Computed values

compound & symmetry & system & theory & remark & result \\
\hline
CaPt3Ga2 & P6/mmm & - & SevenNet-0 (machine-learned potential) & - & volume 18.4 Å³ per atom \\
Hf4CoAg(110) surface & P4/mmm & 8.9 Å thick film & mBEEF & doubtful: it includes the strain energy of another functional's geometry & surface energy 1.93 J/m² \\
Cd2ZnS2Te & Cm & - & DFT-HSE06 & - & mean electron mass 0.14 electron masses \\
FePd3Cu(001) surface & Cmcm & 7.7 Å thick film & DFT-r2SCAN & - & density of states within about 0.2 eV of the Fermi level 0.600 states/eV per atom; spin polarisation near the Fermi level -56.80 %; largest spin moment on one atom 3.603 μB \\